Simulation summary

## Pca2₁ Hf$_{0.5}$Zr$_{0.5}$O$_2$ with 6.25% Ge on the cation sites, biaxially strained (+2%) (111) film, single Hf$_{15}$Zr$_{15}$Ge$_2$O$_{64}$ SQS, coherent polarization reversal by exchange of the polar and nonpolar spacer layers
r2SCAN meta-GGA results
remark: the same calculation in r2SCAN+rVV10 missed its lab check; another path to the same state is lower; real films switch at far lower fields
E$_c$,int from the path's maximum slope, forward direction: 5.1 MV/cm
intrinsic E$_c$ from the steepest slope of the path (backward): 5.1 MV/cm